DFT results

Formula  Space group  Case  Functional  ∠(B–H–B) [°]
h-BN  P63/mmc  B on N's site next to interstitial H, at the measured lattice, charge +1, Cs symmetry, atom: the defect's H, with 2 B as neighbours  DFT-r2SCAN  92